Computed values

| crystal | symmetry | method | mean hole mass [mₑ] |
|---|---|---|---|
| BiBr$_{3}$ | Cmcm | r2SCAN+D4, averaged at 300 K | 0.38 |